We ran DFT-HSE06 on K3LuO6 (R32) and found that its E_f is -1.3 eV/atom.

We ran r2SCAN+rVV10 on BaLa2O4 (Cc) and found that its E_f is -3.4 eV/atom.

We ran r2SCAN+rVV10 on GaCsCl4 (I41/a) and found that its E_f is -1.8 eV/atom.

We ran r2SCAN+U on BiFe3O3(TeO3)3 (R3c) and found that its E_f is -1.4 eV/atom.

We ran DFT-PBE on BeEuO2 (Cmce) and found that its E_f is -2.7 eV/atom.

When CsMgPdF5 (Cmcm) is calculated with r2SCAN+rVV10, the E_f is -2.7 eV/atom.

When PaC (Fm-3m) is calculated with DFT-r2SCAN, the E_f is -0.6 eV/atom.

When Ba2SeCl2 (P-3m1) is calculated with DFT-PBE, the E_f is -2.4 eV/atom.